First-principles data

clean Ir(111) surface, surface Ir atom (bonded to 9 Ir, and to O of the adsorbate; level with the adsorbate-free surface's top heavy atom; one of 2 alike) beside intact adsorbed Si(OEt)4, adsorbed at an areal density of 0.98/nm² by PBEsol ΔSCF on r²SCAN+rVV10 geometries (remark: its lab check passed, but had no case like this) → core-level Ir 4f7/2 binding energy (from the Fermi level, calibrated to one measured line) 60.49 eV, core-level Ir 4f7/2 binding-energy shift (relative to the substrate's own line) -0.32 eV